{"compound": "clean (0001) surface of ruthenium", "system": "band of the C-C stretch of CH bonded to two C and Ru (mixed with the bend of CH bonded to two C and Ru; the highest in wavenumber of 4 such; 2 modes per cell) at the reacting site after the step aniline → NHPh* + H* (aniline dissociates at a bond to H), in-plane cell area of 1.0 nm²", "method": "rev-vdW-DF2", "remark": "the product may have lower forms", "mean length of the stretching bonds [Å]": 1.445}
{"compound": "CsCl-type IrAl(110) on both sides of 7 atomic planes of Ta-terminated rock-salt TaN(111)", "system": "layers given from bottom to top, coincidence supercell of 8:12:8 surface cells, strain ≤ 3.2%, close-packed directions rotated by 7° then 7° from one crystal to the next", "method": "PBEsol", "remark": "the same calculation in r2SCAN missed its lab check; an idealized interface; a layer is distorted or partly rebuilt", "work of adhesion (between the TaN and the upper IrAl) [J/m²]": 4.65}
{"compound": "wurtzite cadmium sulfide", "space_group": "No. 186", "system": "Ge-on-S substitution (GeS)", "method": "HSE06", "remark": "a charge may not be stable", "emission width at 300 K (hole capture at charge 0) [eV]": 0.38}
{"compound": "MoOI3 adsorbed on Mo(110) precovered with 14.3 Si per nm²", "system": "1.12 nm² cell", "method": "rev-vdW-DF2", "shortest bond from adsorbate Mo to surface Si [Å]": 2.42, "shortest bond from adsorbate I to surface Si [Å]": 2.95, "shortest bond from adsorbate O to surface Si [Å]": 1.69, "longest Mo-I bond length within the adsorbate [Å]": 2.89, "Mo-O bond length within the adsorbate [Å]": 2.48}